| crystal | system | functional | remark | calculated electronic band gap (counting any defect levels) [eV] |
|---|---|---|---|---|
| polar orthorhombic (space group No. 29) Hf₀.₅Zr₀.₅O₂ with Sc on 6.25% of cation sites, compensating V_O on 1.56% and uncompensated V_O on 3.12% of O sites | fully relaxed, single Hf₁₅Zr₁₅Sc₂O₆₁ SQS | HSE06 on r²SCAN+rVV10 geometries | not checked against measurements | 2.07 |